Zr2WTi2C5 (R3m), R3m order with 12% unlike pairs
functional: r2SCAN+SOC
remark: doubtful: it includes the strain energy of another functional's geometry
energy measured from that of the R-3m ordering with an unlike-pair fraction of 0%: 2.637 meV atom⁻¹